Computed values

Ru(0001)-(2×2) with 0.25 ML of O in hcp sites, Cl atom (bonded to Ga; one of 2 alike) of intact adsorbed GaCl3, adsorption density 0.99 nm⁻²
functional: RPBE ΔSCF on r²SCAN+rVV10 geometries
remark: its lab check passed, but had no case like this; at best metastable, as a reacted form is lower
Cl 2p3/2 core-level binding energy relative to E$_F$ (calibrated against one experimental peak): 198.77 eV

pristine AlN (10$\bar{1}$0) facet, Cl atom (bonded to Si, and to Al of the surface) of intact adsorbed SiHCl3, adsorption density 1.08 nm⁻²
functional: HSE06 ΔSCF on r²SCAN+rVV10 geometries
remark: its lab check passed, but had no case like this; partly dissociated, with a bond stretched by over 18%; at best metastable, as a reacted form is lower
Cl 2p3/2 BE (vs. E$_{vac}$ of the adsorbate-free surface, one-point calibration to experiment): 204.19 eV

W(110), with half a layer of O in threefold hollows (2×1), Cl atom (bonded to 3 W of the surface) of the adsorbed product of the step HfCl4 → HfCl3* + Cl*, coverage 0.88 per nm²
functional: RPBE ΔSCF on r²SCAN+rVV10 geometries
remark: its lab check passed, but had no case like this; the product may have lower forms
Cl 2p3/2 core-level binding energy relative to E$_F$ (calibrated against one experimental peak): 199.25 eV

La$_2$O$_3$(0001) (hexagonal phase, clean surface), Cl atom (bonded to Mo, and to La of the surface) of intact adsorbed MoO2Cl2, adsorption density 0.83 nm⁻²
functional: HSE06 ΔSCF on r²SCAN+rVV10 geometries
remark: its lab check passed, but had no case like this; a little less sure, as it converged slowly
Cl 2p3/2 BE (vs. E$_{vac}$ of the adsorbate-free surface, one-point calibration to experiment): 203.30 eV

bare 4H-SiC(11$\bar{2}$0), Cl atom (bonded to Hf; Cl-Hf 2.33 Å) of intact adsorbed HfCl4, adsorption density 0.93 nm⁻²
functional: HSE06 ΔSCF on r²SCAN+rVV10 geometries
remark: its lab check passed, but had no case like this
Cl 2p3/2 BE (vs. E$_{vac}$ of the adsorbate-free surface, one-point calibration to experiment): 204.55 eV

bare (010) β-Ga$_2$O$_3$, Cl atom (bonded to 2 Ga of the surface) of reacted ZrCl4 (split into Cl3Zr (on Ga and O) and Cl (on Ga)), adsorption density 0.73 nm⁻²
functional: HSE06 ΔSCF on r²SCAN+rVV10 geometries
remark: its lab check passed, but had no case like this; the surface is metastable, as it has a lower form; other products may be lower
Cl 2p3/2 BE (vs. E$_{vac}$ of the adsorbate-free surface, one-point calibration to experiment): 205.68 eV

bare monoclinic HfO2(001), Cl atom (bonded to B) of intact adsorbed BCl3, coverage 0.95 per nm²
functional: r²SCAN ΔSCF on r²SCAN+rVV10 geometries
remark: its lab check passed, but had no case like this; the surface is metastable, as it has a lower form; at best metastable, as a reacted form is lower; a bond of the surface opens
Cl 2p3/2 BE (vs. E$_{vac}$ of the adsorbate-free surface, one-point calibration to experiment): 204.96 eV

bare Cu(100), Cl atom (bonded to 4 Cu of the surface) of the adsorbed product of the step SiH2Cl2 → SiH2Cl* + Cl*, coverage 0.99 per nm²
functional: r²SCAN ΔSCF on r²SCAN+rVV10 geometries
remark: its lab check passed, but had no case like this; the product may have lower forms
Cl 2p3/2 core-level binding energy relative to E$_F$ (calibrated against one experimental peak): 198.71 eV